DFT results

## GaAlB₂As₄ [Ima2]
PBEsol+D3(BJ) results
remark: doubtful: it includes the strain energy of another functional's geometry
energy relative to the Amm2 order: 21.77 meV/atom